Calculated properties

r²SCAN+rVV10 run on freestanding Hf0.5Zr0.5O2 membrane with (100) faces and 6 cation layers, derived from the polar oIII polymorph (Pca2_1), polar axis c, Hf and Zr in alternate planes, 1×2 cell, bare, doped with 2 La for Hf and 1 O vacancy per 51 Å² cell, dopants in the outermost cation layer at the face with the lower vacuum level before doping (remark: not checked against measurements; the doped film is only metastable) finished: mean CN_eff(La) = 5.05, mean La bond distance = 2.379 Å, mean net atomic charge of La from Bader analysis = 2.13 e, closest La···La contact distance = 4.29 Å, smallest separation between lanthanum and a vacant oxygen site = 2.07 Å, mean change in the vectors of bonds distant from the dopant sites = 0.04 Å